Al2 As1 In2 P2 Sb1 (Pmm2, #25), (2+2) SL | GGA-PBEsol | avg. distance from Sb to its 4 NNs 2.685 Å